First-principles data

formula; space group; case; theory; result
trigonal Hf2ZrTaN4; P3m1; -; r2SCAN; electron-phonon resistivity at 300 K 39.9 uOhm cm
tetragonal Ba2LuAgO4; P4/mmm; on the lattice of Ba2ScAgO4; PBEsol; calculated min. direct gap 1.218 eV
trigonal Ca2BaTe3; P-3m1; -; PBEsol; average volume per atom 34.6 Å³/atom
tetragonal NOIF4; I4cm; at 3 GPa; PET-OMAD-S+D3(BJ) (machine-learned potential); minimum optical phonon frequency ω_min at the Γ point (imaginary modes negative) 71.58 cm^-1